Computed values

Crystal & Space group & System & Functional & Remark & Mean atomic volume [Å3/atom] \\
\hline
Au₂CaSn₇ & I4/mmm, no. 139 & - & r2SCAN meta-GGA & - & 26.2 \\
ordered LiAlSe₀.₅S₁.₅ & Amm2, no. 38 & P1 order with 50% unlike pairs & DFT (PBEsol) & doubtful: it relaxed to a cell whose proportions differ from the given one's by over 8% & 20.5 \\